ScAuAg [I4mm] | PET-MAD-S 1.6 (machine-learned potential) (remark: without LO-TO splitting) | top zone-centre optical mode: 218 1/cm